Simulation summary

Calculations on the reaction HCO* → CH* + O* on Co/Si-terminated CoSi(100) with harmonic transition-state theory on rev-vdW-DF2 (remark: this method missed its lab check on barriers) yield a lg(k_fwd/s⁻¹) at 200 °C of 4.5, a lg(k_fwd/s⁻¹) at 300 °C of 6.0, a lg(k_fwd/s⁻¹) at 400 °C of 7.0 and a base-10 logarithm of the per-site reverse rate constant in s⁻¹ at 300 °C and unit coverages of 2.5.
Calculations on a Cl atom (bonded to Si; accepting an H bond from N) of intact adsorbed SiHCl3 on Si(100)-(2×1), with one NH2 and one H on each dimer, and every NH2 on the same side of the row (coverage 0.85 per nm²) with r2SCAN+rVV10 yield a Cl-Si bond distance of 2.16 angstrom, an acceptor···H separation in the H bond accepted from N–H of 2.49 angstrom and a z coordinate relative to the highest non-hydrogen atom of the slab without adsorbate of 2.6 angstrom.
Calculations on a Ga atom (bonded to 5 O; to 4 O without the defect; 3.62 Å from the defect) at an O vacancy holding one H (charge -1; as H on metal; the missing O was bonded to 3 Ga; nearest metals Ga at 1.5 Å, Ga at 1.7 Å, Ga at 2.2 Å, Ga at 2.9 Å and Ga at 3.4 Å) in Ga2O3 in the amorphous phase with DFT (r2SCAN) (remark: not checked against measurements; a learned potential made the glass; metals trap two of the electrons, and in HSE06 such forms are almost never as stable as charge +1; includes a lasting rearrangement of the glass; without the cell's charged background, about 0.2 eV higher per unit of positive charge; with the core hole its sign may differ) yield a Ga 1s binding energy shift without final-state effects, relative to the Ga average in the defect-free film of -0.15 eV and an initial-state Ga 1s core-level binding energy shift relative to the same atom in the defect-free structure of -0.09 eV.
With ωB97X-D3(BJ), we obtain for gaseous GeF2Cl2 (name: dichlorodifluorogermane) a r(Ge-F) (center to ligand) of 1.708 angstrom, a r(Ge-Cl) (center to ligand) of 2.092 angstrom, a ∠Cl–Ge–Cl of 113 degrees, a Cl-Ge-F bond angle of 109 degrees and a ∠F–Ge–F of 106 degrees.
With DFT-PBEsol, we obtain for Ti-for-Al substitution at the Σ3 (112)[1-10] STGB of L1_2 Al3Sc (solute concentration at the boundary of 1 atom/1.64 nm²) (remark: not checked against measurements; the cut leaves faces that lie above the crystal's plain ones) a Rice-Wang change in work of separation per solute atom, solute at its most stable site on either fracture surface (negative if embrittling) of 0.38 eV.
With HSE06 on r2SCAN geometries, we obtain for an O atom (bonded to 1 Ga and 2 Zn at 1.82 to 1.99 Å) in a-InGaZnO (In:Ga:Zn = 5:1:6) (no defects, quench #2) (remark: such values missed their lab check; a learned potential made the glass) a NQCC C_Q for ¹⁷O of -2.98 MHz.
With RPBE//r2SCAN+rVV10, we obtain for the removal of one surface atom as PtO2(g) on clean Pt(111) surface after uptake of 3.7 O atoms/nm² (cell area 0.80 nm²) (remark: not checked against measurements; an upper bound) a removal energy of the most easily removed site found, with surface species providing any ligands of 3.10 eV.
Calculations on hydroxylated rutile SnO2(110), with 4.7 terminal OH and 4.7 bridging OH per nm², after adsorbing 6.2 HF per nm² (cell area 1.29 nm²) with r2SCAN+rVV10 (remark: sensitive to the slab's thickness) yield a vacuum potential energy step change from the unmodified surface, relative to the deep-slab potential of 0.37 eV.
With ωB97M-V//ωB97X-D3(BJ), we obtain for gaseous NH2CH2CH2CH2 (remark: not checked against measurements) an electron affinity (adiabatic) of 0.21 eV.
Calculations on the gas-phase reaction AlEt2 → AlEt + Et with r2SCAN-D4//PBE0-D3(BJ) (remark: not checked against measurements) yield a bond dissociation enthalpy at 298 K of 175.0 kJ mol⁻¹.
Calculations on the C–F complex (C_O–F_O) in ordered Hf0.5Zr0.5O2 (Pc) (polar orthorhombic phase, Hf and Zr in alternate (001) planes, charge -3, on the O site with 2 Hf at 2.12 to 2.24 Å and 2 Zr at 2.15 to 2.26 Å and the O site with 2 Hf at 2.04 to 2.13 Å and 1 Zr at 2.17 Å, atom: F with 2 Hf at 2.13 to 2.43 Å, 1 Zr at 2.14 Å and 6 O at 2.41 to 2.73 Å, part of the defect) with HSE06 ΔSCF on r2SCAN geometries (remark: such values missed their lab check, which had only other elements) yield a F 1s core-level shift with respect to F_O in the +1 charge state of -0.79 eV.
Calculations on free-standing 1T-ZrS2 monolayer with S at the Zr site with hybrid DFT (HSE06) (remark: the carrier is lower when delocalised; one charge is never the lowest in HSE06 (negative U); an unsure charge correction; such values missed their lab check) yield a (2+/1+) double donor level above the valence band of 0.79 eV, a (2+/1+) double donor level below the conduction band of 1.27 eV and an ε(+2/+1) vs. vacuum of -6.32 eV.
Calculations on Ti in an interstitial position (Ti_i) in ZB gallium arsenide (lowest-energy structure taken separately for each charge) with DFT (r2SCAN) yield a (2+/1+) double donor level above the valence band of 0.30 eV, a pressure coefficient of ε(+2/+1) − EV of -17 meV/GPa and a rate of change with pressure of EC − ET for the (+2/+1) level of 128 meV/GPa.
Calculations on the gas-phase dissociation AlCp → Al + Cp with PBE0-D3(BJ)//ωB97X-D3(BJ) (remark: not checked against measurements) yield a BDE(0 K) of 3.97 eV.
Calculations on a free pair of neutral krypton and lutetium atoms (lowest state identified, atoms colliding head-on, vs. initial relative kinetic energy) with scalar-relativistic Hartree-Fock (remark: not checked against measurements) yield an internuclear separation at closest approach for E = 1000 eV of 0.679 angstrom and an internuclear separation at closest approach for E = 3000 eV of 0.501 angstrom.
With DFT-PBEsol, we obtain for rock-salt GaN co-doped with 8.33 at.% Ca and 8.33 at.% Si (cation basis) (stress-free, Ga40Ca4Si4N48 SQS supercell, one configuration) (remark: the same calculation in r2SCAN+rVV10 missed its lab check) an energy relative to the wurtzite phase of 661.2 meV per formula unit.
Calculations on brittle cleavage parallel to the (311) crystallographic plane of MgO (magnesium oxide) (Fm-3m) (stepped cut, 5.14 Å × 5.93 Å cell with a cell angle of 107°) with r2SCAN+rVV10 on r2SCAN geometries (remark: not checked against measurements; may depend on the slab's thickness) yield a relaxed work of separation W_sep for the lowest-energy structure found with r2SCAN (both surfaces combined) of 5.01 J/m².
With r2SCAN on HSE06 geometries, we obtain for Al on Ga's site next to interstitial N in wurtzite GaN (P63mc) (charge +1, spin 1, about Cs symmetry, nucleus: Ga with 4 N at 1.92 to 1.95 Å, 5.44 Å from the atom with the most spin, mean of 2 alike) a nuclear quadrupole coupling constant (NQCC) of gallium-69 of -6.58 MHz and a local spin population from Voronoi analysis of 0.004 electrons.
Calculations on Al substituting for Cu at the coincidence interface of Al-terminated θ-CuAl2(001) with Ti(0001) (most stable site, one antisite atom per 1.08 nm², matched at 3:15 surface cells, rotated by 15°, Ti strained by 0.1% and -3.6%) with DFT (r2SCAN) (remark: an idealized interface, with no sites tried inside the Ti; the partner has distorted; the host has moments that may be an artifact; the interface was relaxed in a higher electronic state) yield a d_min(Al-Al) from the antisite atom of 2.60 angstrom, a nearest-neighbor Al-Ti distance from the antisite atom of 2.63 angstrom, a nearest-neighbor Al-Cu distance from the antisite atom of 2.75 angstrom, a m_Hirshfeld(Al antisite) of 0.00 μ_B and a Voronoi volume at the Al antisite site of 16.4 Å^3.
Calculations on an O atom (in C2H5O; bonded to C, and to Al and Ru of the surface) of reacted Si(OEt)4 (split into C6H15O3Si (on Al and Ru) and C2H5O (on Al and Ru)) on pristine RuAl(110) (coverage = 1.00/nm2) with r2SCAN ΔSCF on r2SCAN+rVV10 geometries (remark: not checked against measurements; other products may be lower) yield a core-level O 1s binding-energy shift (relative to O bonded to C and Si in gaseous Si(OEt)4, after adding the adsorbate-free surface's work function) of -1.65 eV, an initial-state part of the O 1s shift (relative to O bonded to C and Si in gaseous Si(OEt)4, after adding the adsorbate-free surface's work function) of 1.50 eV and a final-state (screening) part of the O 1s shift (relative to O bonded to C and Si in gaseous Si(OEt)4, after adding the adsorbate-free surface's work function) of -3.15 eV.
Calculations on La-doped m-ZrO2 (P21/c), 6.25 cat% La, with 1.56% compensating O vacancies (lattice-matched to the polar phase's (111) plane under +1% biaxial strain, own minimum-energy orientation, cation disorder from a single Zr30La2O63 SQS) with DFT (LDA) (remark: not checked against measurements) yield a calculated energy band gap (counting any defect levels) of 3.43 eV.
With DD-PBE0 on HSE06 geometries, we obtain for interstitial Ga in zinc-blende GaP (F-43m) (charge 0, spin 1/2, about Cs symmetry) (remark: this charge is never the stable one; the state is in doubt) a total gallium spin population of 0.65 electrons and a total phosphorus spin population of 0.36 electrons.
With PBE0-D3(BJ)//ωB97X-D3(BJ), we obtain for the gas-phase dissociation Hf(NMe2)(OMe) → Hf(NMe2) + OCH3 (remark: not checked against measurements) a BDE(0 K) of 4.96 eV.
With rev-vdW-DF2//r2SCAN+rVV10, we obtain for the reaction RuO4 → RuO4* (between the inhibitors) at a full inhibitor layer of benzotriazole (bound by benzotriazole → C6H4N3* + ½ H2; 4.7 per nm²), less one molecule per cell, on clean Cu(111) (supercell area of 1.48 nm²) (remark: not checked against measurements; the inhibitors move aside, over an unknown barrier) an energy of the adsorbed products relative to the separated reactants of -1.95 eV.
With ωB97M-V//ωB97X-D3(BJ), we obtain for the gas-phase dissociation Zn(CH2Ph)Cl⁻ → Zn(CH2Ph)⁻ + Cl (remark: not checked against measurements) a dissociation energy at 0 K of 3.80 eV.
With r2SCAN+rVV10, we obtain for the reaction Ru(EtCp)(NC4H4) → RuC11H13N(H)* (in which the surface's O-H bond parts, with what it took from the surface in brackets; Ru(EtCp)(NC4H4) = (ethylcyclopentadienyl)(pyrrolyl)ruthenium) on a-Ta2O5 slab with 4.7 surface OH per nm² (supercell area of 1.27 nm²) (remark: not checked against measurements; one patch of a glass that a learned potential made; the path is probably at a poor site; the slab has a lower form) an energy of the adsorbed products relative to the separated reactants of -1.74 eV.
With r2SCAN ΔSCF on r2SCAN+rVV10 geometries, we obtain for a Cl atom (in Cl3Si; bonded to Si) of reacted SiCl4 (split into Cl3Si (on Si and Ti) and Cl (on Ti)) on clean C54-TiSi2(001) (coverage = 0.64/nm2) (remark: its lab check passed, but had no case like this; the thin slab distorts; the surface is metastable, as it has a lower form; other products may be lower) a Cl 2p3/2 BE (vs. EF, one-point calibration to experiment) of 200.07 eV.
With ωB97M-V/SMD//B3LYP-D4 with no outer waters, we obtain for the aqueous conversion of [VOCl(OH)(H2O)3]⁺ (distorted octahedral, singlet) to [VOCl(OH)(H2O)2]⁺ (square pyramidal, singlet) (balanced by liquid water) (remark: not checked against measurements) a standard Gibbs free energy change at 25 °C of 19.6 kJ mol⁻¹.
With HSE06 on r2SCAN geometries, we obtain for a Zn atom (neighbours O at 1.92, 1.96 and 1.99 Å; H at 1.69 Å; nearest metal Ga at 2.91 Å; 1.69 Å from the defect) at an O vacancy holding one H (charge -1; as H on metal; the missing O was bonded to 1 Ga and 3 Zn; nearest metals Zn at 1.7 Å, Zn at 1.8 Å, Zn at 2.3 Å, Ga at 2.8 Å and In at 3.5 Å) in a-InGaZnO (In:Ga:Zn = 1:2:1) (remark: such values missed their lab check; a learned potential made the glass; metals trap two of the electrons, and in HSE06 such forms are almost never as stable as charge +1) a ⁶⁷Zn NQCC (C_Q) of 19.1 MHz and an EFG asymmetry parameter η of 0.71.
With DD-RSH-CAM, we obtain for Ga-site B (B_Ga) in ordered Ga0.125Al0.875N (Cm) (ordered phase of the alloy) a nearest-neighbour B–N distance, charge state +2 of 1.50 angstrom, an off-center displacement of B (charge state +2) of 0.36 angstrom, a nearest-neighbour B–N distance, charge state 0 of 1.66 angstrom and an off-center displacement of B (charge state 0) of 0.02 angstrom.
With r2SCAN + T-matrix and Boltzmann transport, we obtain for interstitial Ti in 3C-SiC (F-43m) (charge +4, no free-carrier scattering) (remark: this method missed its lab check on dopants that give free carriers; the defect's scattering is probably a little low; may not be converged in the phonon mesh) a lattice thermal conductivity κL (300 K, 1e17 defects/cm³) of 503 W/m·K, a lattice component of the thermal conductivity at 300 K with 1 × 10¹⁸ defects per cm³ of 490 W/m·K, a 300 K lattice thermal conductivity at a defect density of 1E19 cm-3 of 405 W/m·K, a lattice thermal conductivity κL (300 K, 1e20 defects/cm³) of 226 W/m·K and a κL at 300 K with 1 × 10²¹ defects/cm³ of 94.8 W/m·K.
With rev-vdW-DF2, we obtain for surface-bound atomic hydrogen on iridium (111) (6 H adatoms per cell (10.3 nm⁻²), the most weakly bound one in its preferred site while the rest remain adsorbed) a lowest of the three vibrational frequencies of H (host atoms fixed) of 409 cm⁻¹, a ν_mid(H) (middle of 3 modes, fixed host) of 526 cm⁻¹ and a highest of the three vibrational frequencies of H (host atoms fixed) of 2130 cm⁻¹.